Calculated properties

Crystal & Symmetry & Case & Theory & EA [eV] \\
\hline
SrZnOTe & P6₃mc, No. 186 & (112̄0) surface, 6.2 Å thick film & HSE06 hybrid DFT & 2.08 \\